Simulation summary

Compound & Space group & Case & Theory & Result \\
\hline
monoclinic Pb$_5$Mg$_2$S$_5$Se$_2$ & Cm & -1% [010] uniaxial strain & r²SCAN & longest distance from Se to its first shell of neighbours 3.251 Å; mean transverse strain 0.297 % \\
orthorhombic Zn$_7$S$_3$Se$_4$ & Imm2 & - & r²SCAN & longest distance from Se to its first shell of neighbours 2.450 Å \\
Sc2Se3 & Fddd & -2% biaxial strain in the (001) plane & HSE06 & longest distance from Se to its first shell of neighbours 2.726 Å; strain normal to the (001) plane 1.047 % \\
monoclinic Ge$_6$SSe$_2$Te$_3$ & C2/m & 1 GPa & r²SCAN & longest distance from Se to its first shell of neighbours 2.844 Å; change in volume -1.711 % \\
orthorhombic ordered Sn$_{0.2}$Ge$_{0.8}$Se & Immm & +1% [001] uniaxial strain & r²SCAN & longest distance from Se to its first shell of neighbours 2.973 Å \\
orthorhombic ordered MgTe$_{0.2}$Se$_{0.8}$ & Immm & - & HSE06 & longest distance from Se to its first shell of neighbours 2.804 Å \\
monoclinic ordered GeSe$_{0.75}$Te$_{0.25}$ & Pm & +0.8% [010] uniaxial strain & r2SCAN+rVV10 & longest distance from Se to its first shell of neighbours 2.592 Å; mean transverse strain -0.418 % \\
monoclinic NbLuSe$_4$ & C2/c & ε$_{biax}$ = -1% in the (001) plane & r²SCAN & longest distance from Se to its first shell of neighbours 2.949 Å; strain normal to the (001) plane 0.871 % \\